Formula & Space group & Case & Functional & Remark & Energy measured from that of the P3m1 ordering with an unlike-pair fraction of 25% [meV/atom] \\
\hline
ordered Ga₀.₅Al₀.₅N & P3m1, trigonal & P3m1 order with 12% unlike pairs & HSE & doubtful: it includes the strain energy of another functional's geometry & -0.636 \\
ordered In₀.₅Ga₀.₅P & P3m1, trigonal & P3m1 order with 12% unlike pairs & r²SCAN & doubtful: it includes the strain energy of another functional's geometry & -0.503 \\
ordered InTe₀.₂₅Se₀.₅S₀.₂₅ & P3m1, trigonal & P3m1 order with 0% unlike pairs & r2SCAN+D3(BJ)-ATM & doubtful: it includes the strain energy of another functional's geometry & 0.388 \\
ordered In₀.₅Sc₀.₅N & P3m1, trigonal & P3m1 order with 50% unlike pairs & GGA-PBEsol & doubtful: it includes the strain energy of another functional's geometry & 17.20 \\
ordered ZnSe₀.₅S₀.₅ & P6₃mc, hexagonal & P3m1 order with 50% unlike pairs & GGA-PBEsol & - & 0.251 \\
ordered GaSb₀.₅As₀.₅ & P3m1, trigonal & P3m1 order with 38% unlike pairs & GGA-PBE & doubtful: it includes the strain energy of another functional's geometry & 1.213 \\
ordered ZnS₀.₅Te₀.₅ & P3m1, trigonal & P3m1 order with 12% unlike pairs & GGA-PBE & - & -1.065 \\
MgZnSe2 & P3m1 & P3m1 order with 12% unlike pairs & GGA-PBEsol & - & -1.021 \\